First-principles data

PBEsol+DMFT gives TiCoGe (space group P6̄2m, #189) (ε_[112̄0] = -2.4%, uniaxial) a max. long-lived d moment (PM state) of 0.258 μ_B, a largest instantaneous d-electron local moment of 1.615 μ_B and a quasiparticle mass renormalization of 1.384.

PBEsol+DMFT predicts that Li₂MnSnSe₄ (space group I4̄, #82) has a max. long-lived d moment (PM state) of 4.808 μ_B and a largest instantaneous d-electron local moment of 4.828 μ_B.

PBEsol+DMFT gives O1-NiO2 (space group P-3m1) (+1.5% uniaxial strain along [1-100]) a max. long-lived d moment (PM state) of 0.053 μ_B and a largest instantaneous d-electron local moment of 1.200 μ_B.

PBEsol+DMFT gives Ti₂RuZn (space group P4/mmm, #123) a max. long-lived d moment (PM state) of 0.099 μ_B, a largest instantaneous d-electron local moment of 1.645 μ_B and a quasiparticle mass renormalization of 1.168.

PBEsol+DMFT predicts that TaW₂MoSi₈ (space group Cmmm, #65) (remark: doubtful: differences from other cells or methods may come from unequal k-meshes, smearings or other settings) has a max. long-lived d moment (PM state) of 0.044 μ_B, a largest instantaneous d-electron local moment of 1.679 μ_B and a quasiparticle mass renormalization of 1.022.

PBEsol+DMFT predicts that NbW₂Mo (space group F4̄3m, #216) has a max. long-lived d moment (PM state) of 0.059 μ_B, a largest instantaneous d-electron local moment of 1.731 μ_B and a quasiparticle mass renormalization of 1.042.

PBEsol+DMFT gives TaRh (space group P21/m) a max. long-lived d moment (PM state) of 0.000 μ_B, a largest instantaneous d-electron local moment of 1.256 μ_B and a quasiparticle mass renormalization of 1.037.

PBEsol+DMFT gives MoWSe2Te2 (space group P3m1) a max. long-lived d moment (PM state) of 0.050 μ_B and a largest instantaneous d-electron local moment of 1.777 μ_B.